First-principles data

Formula  Space group  System  Functional  Remark  Result
Pt<sub>6</sub>AuMn  Fm-3m, cubic  -  HSE06  not the ground state  calculated band gap 0.00 eV
MgCr<sub>2</sub>SnO<sub>6</sub>  R3, rhombohedral  keeping the MnCr<sub>2</sub>SnO<sub>6</sub> lattice  HISS  -  largest spin moment on one atom 2.658 μB
Na<sub>3</sub>HF<sub>2</sub>  P-3m1, trigonal  -  r2SCAN  -  mean electron effective mass 0.55 m_e
Y<sub>4</sub>GaN<sub>5</sub>  Immm, orthorhombic  -  SevenNet-0 (machine-learned potential)  without LO-TO splitting  highest zone-center phonon frequency 548 cm-1
HfZrMn4  F-43m  -  SevenNet-l3i5 (machine-learned potential)  without LO-TO splitting  highest zone-center phonon frequency 267 cm-1
Mg<sub>2</sub>Y<sub>6</sub>Ga<sub>3</sub>Si  I4mm, tetragonal  -  r2SCAN+D3(BJ)-ATM  -  volume 23.6 Å³/atom
PdAuZn  Cm, monoclinic  -1.5% isotropic strain within the (001) plane  PBEsol  -  volume 14.8 Å³/atom
Al<sub>2</sub>CS  P-4m2, tetragonal  -  PBEsol  -  formation energy -0.53 eV/atom